formula  symmetry  case  functional  spectral width of the emission at T = 300 K (e⁻ capture, initial q = +1) [eV]
rhombohedral LaAlO3  R-3c  substitutional Gd impurity at the Al site (Gd_Al)  DD-RSH-CAM  0.81